PET-OMat-S (machine-learned potential) run on Mg₄Pd₂Sn₅ [No. 10], neutral tin monovacancy (site 2 of 3), pure-element reservoirs, 33-atom supercell finished: ΔEf = 0.83 eV